Within optB86b-vdW, alpha-Sr₃(PO₄)₂ [R3̄m, No. 166] is found to have a second-order elastic constant C33 of 202 GPa, a second-order elastic constant C44 of 47.1 GPa and a second-order elastic constant C66 of 47.1 GPa.